DFT results

r²SCAN predicts that YRh2Cu3 (P6/mmm) has an optical absorption per unit volume of a small spherical particle in water between 400 and 700 nm of 15 μm²/μm³ and an optical absorption per unit volume of a small spherical particle in water between 700 and 1350 nm of 4.2 μm²/μm³.
r²SCAN gives ZrRh2Cu (P4/mmm) an optical absorption per unit volume of a small spherical particle in water between 400 and 700 nm of 7.2 μm²/μm³ and an optical absorption per unit volume of a small spherical particle in water between 700 and 1350 nm of 4.5 μm²/μm³.
r²SCAN gives LiPrSn2 (Cmcm) an optical absorption per unit volume of a small spherical particle in water between 400 and 700 nm of 14 μm²/μm³ and an optical absorption per unit volume of a small spherical particle in water between 700 and 1350 nm of 4.9 μm²/μm³.
r²SCAN predicts that NbCoAl (P-62m) has an optical absorption per unit volume of a small spherical particle in water between 400 and 700 nm of 8.7 μm²/μm³ and an optical absorption per unit volume of a small spherical particle in water between 700 and 1350 nm of 2.4 μm²/μm³.